Crystal  Case  Method  Remark  Result
amorphous Si3N4 with 4.3 NH2 and 4.3 NH per nm²  reaction N-H* + Ru(dmpd)2 → N-Ru(dmpd)* + Hdmpd (Ru(dmpd)2 = bis(2,4-dimethylpentadienyl)ruthenium) at a full inhibitor layer of acetic acid (bound by AcOH + NH2* → C2H3O2* + NH3; 4.3 per nm²), 1.16 nm² cell, gas at 10 Pa  transition-state theory on HSE06-D3(BJ)//r2SCAN+rVV10  not checked against measurements; a higher saddle may lie on the way; a spectator ligand has slipped on or left its metal; its edge-sharing tetrahedra may be unusually reactive; one patch of a glass that a learned potential made; the slab has a lower form; with estimated vibrations  log10 of the net rate per site in s⁻¹ at 150 °C, ignoring competing reactions -36.3; log10 of the net rate per site in s⁻¹ at 250 °C, ignoring competing reactions -29.8; log10 of the net rate per site in s⁻¹ at 350 °C, ignoring competing reactions -25.3
a-SiO₂ (4.1 OH/nm²)  reaction O-H* + Mo(NMe2)4 → O-Mo(NMe2)3* + HNMe2 (Mo(NMe2)4 = tetrakis(dimethylamido)molybdenum), 1.45 nm² cell, gas at 10 Pa  transition-state theory on r2SCAN+rVV10  this method missed its lab check on sticking probabilities; a structure isn't fully relaxed; an upper limit; no saddle was found; one patch of a glass that a learned potential made; the slab has a lower form  log10 of the net rate per site in s⁻¹ at 150 °C, ignoring competing reactions 4.2; log10 of the net rate per site in s⁻¹ at 250 °C, ignoring competing reactions 4.1; log10 of the net rate per site in s⁻¹ at 350 °C, ignoring competing reactions 4.1; log10 of the net rate per site in s⁻¹ at 450 °C, ignoring competing reactions 4.1
a-Al₂O₃ (7.2 OH/nm²)  reaction O-H* + AlMe3 → O-AlMe2* + CH4 (AlMe3 = trimethylaluminium) at a full inhibitor layer of aniline (bound by aniline + OH* → C6H6N* + H2O; 4.5 per nm²), less one molecule per cell,, 1.11 nm² cell, gas at 10 Pa  transition-state theory on r2SCAN+rVV10  not checked against measurements; one patch of a glass that a learned potential made; the slab has a lower form; with estimated vibrations  log10 of the net rate per site in s⁻¹ at 150 °C, ignoring competing reactions -2.7; log10 of the net rate per site in s⁻¹ at 250 °C, ignoring competing reactions -2.6; log10 of the net rate per site in s⁻¹ at 350 °C, ignoring competing reactions -2.6
bare W(110) surface  reaction Hf(NMe2)4 → C8H23HfN4* + H* (by C-H scission; Hf(NMe2)4 = tetrakis(dimethylamido)hafnium) at a full inhibitor layer of thiophene (bound by thiophene → C4H4S*; 2.7 per nm²), 1.48 nm² cell, gas at 10 Pa  transition-state theory on optB88-vdW//r2SCAN+rVV10  not checked against measurements; assumes that the H is carried off; with estimated vibrations  log10 of the net rate per site in s⁻¹ at 150 °C, ignoring competing reactions -4.9; log10 of the net rate per site in s⁻¹ at 250 °C, ignoring competing reactions -5.3; log10 of the net rate per site in s⁻¹ at 350 °C, ignoring competing reactions -5.5
O-MoO₂Cl*-bearing amorphous HfO₂ surface with 6.7 OH per nm², made by O-H* + MoO₂Cl₂ → O-MoO₂Cl* + HCl  reaction MoO2Cl* + H2 → MoHO2* + HCl, 1.19 nm² cell, gas at 10 Pa  transition-state theory on rev-vdW-DF2//r2SCAN+rVV10  not checked against measurements; no saddle was found; one patch of a glass that a learned potential made  log10 of the net rate per site in s⁻¹ at 150 °C, ignoring competing reactions -12.3; log10 of the net rate per site in s⁻¹ at 250 °C, ignoring competing reactions -9.3; log10 of the net rate per site in s⁻¹ at 350 °C, ignoring competing reactions -7.2; log10 of the net rate per site in s⁻¹ at 450 °C, ignoring competing reactions -5.7
hydroxylated monoclinic ZrO₂(-111) facet bearing 4.5 bridging OH groups per square nanometer  reaction O-H* + Zr(NMe2)4 → O-Zr(NMe2)3* + HNMe2 (Zr(NMe2)4 = tetrakis(dimethylamido)zirconium) at a full inhibitor layer of bis(dimethylamino)dimethylsilane (bound by SiMe2(NMe2)2 + H* → SiC4H12N* + C2H7N; 2.3 per nm²), 1.33 nm² cell, gas at 10 Pa  transition-state theory on optB88-vdW//r2SCAN+rVV10  not checked against measurements; from a constrained structure, not a true saddle; the final products' energy is unknown; the reference layer relaxed to a lower form; with estimated vibrations  log10 of the net rate per site in s⁻¹ at 150 °C, ignoring competing reactions -62.3; log10 of the net rate per site in s⁻¹ at 250 °C, ignoring competing reactions -52.0; log10 of the net rate per site in s⁻¹ at 350 °C, ignoring competing reactions -45.0
pristine (110) surface of NiAl  reaction [C6H6N]* + Hf(NMe2)4 → NMe2* + [C6H6N]Hf(NMe2)3 (Hf(NMe2)4 = tetrakis(dimethylamido)hafnium) at a full inhibitor layer of aniline (bound by aniline → C6H6N* + ½ H2; 4.3 per nm²), 0.92 nm² cell, gas at 10 Pa  transition-state theory on rev-vdW-DF2//r2SCAN+rVV10  not checked against measurements; an inhibitor lifts off the surface, over an unknown barrier; from a constrained structure, not a true saddle; its electronic state is in doubt; the final products' energy is unknown; with estimated vibrations  log10 of the net rate per site in s⁻¹ at 150 °C, ignoring competing reactions -55.2; log10 of the net rate per site in s⁻¹ at 250 °C, ignoring competing reactions -45.9; log10 of the net rate per site in s⁻¹ at 350 °C, ignoring competing reactions -39.6
bare Cu(111) surface  reaction Et2S2 → C2H5S* + C2H5S* (Et2S2 = diethyl disulfide), 0.88 nm² cell, gas at 10 Pa  transition-state theory on r2SCAN+rVV10  this method missed its lab check on sticking probabilities; crowded by its periodic images  log10 of the net rate per site in s⁻¹ at 150 °C, ignoring competing reactions 4.4; log10 of the net rate per site in s⁻¹ at 250 °C, ignoring competing reactions 4.3; log10 of the net rate per site in s⁻¹ at 350 °C, ignoring competing reactions 4.3; log10 of the net rate per site in s⁻¹ at 450 °C, ignoring competing reactions 4.2
bare Ru(0001)  reaction SiH3(NiPr2) → SiH2(NiPr2)* + H* (SiH3(NiPr2) = (diisopropylamino)silane) at a full inhibitor layer of aniline (bound by aniline → C6H6N* + ½ H2; 1.9 per nm²), 1.57 nm² cell, gas at 10 Pa  transition-state theory on optB88-vdW//r2SCAN+rVV10  not checked against measurements; assumes that the H is carried off; with estimated vibrations  log10 of the net rate per site in s⁻¹ at 150 °C, ignoring competing reactions 4.3; log10 of the net rate per site in s⁻¹ at 250 °C, ignoring competing reactions 4.3; log10 of the net rate per site in s⁻¹ at 350 °C, ignoring competing reactions 4.3
pristine (100) surface of TiN  reaction BuCCH → C6H10* (in which its C bonds to the surface's N; BuCCH = 1-hexyne), 1.16 nm² cell, gas at 10 Pa  transition-state theory on optB88-vdW//r2SCAN+rVV10  r2SCAN+rVV10 missed its lab check on sticking probabilities; the product can fall back, so it assumes a further step that takes 1 s; with estimated vibrations  log10 of the net rate per site in s⁻¹ at 150 °C, ignoring competing reactions -3.1; log10 of the net rate per site in s⁻¹ at 250 °C, ignoring competing reactions -5.2; log10 of the net rate per site in s⁻¹ at 350 °C, ignoring competing reactions -6.5; log10 of the net rate per site in s⁻¹ at 450 °C, ignoring competing reactions -7.5
bare Mo(110) surface  reaction InMe3 → InMe2* + Me* (InMe3 = trimethylindium) at a full inhibitor layer of aniline (bound by aniline → C6H6N* + ½ H2; 2.6 per nm²), less one molecule per cell,, 1.54 nm² cell, gas at 10 Pa  transition-state theory on optB88-vdW//r2SCAN+rVV10  not checked against measurements; an upper limit; other bonds change too; with estimated vibrations  log10 of the net rate per site in s⁻¹ at 150 °C, ignoring competing reactions 4.3; log10 of the net rate per site in s⁻¹ at 250 °C, ignoring competing reactions 4.3; log10 of the net rate per site in s⁻¹ at 350 °C, ignoring competing reactions 4.2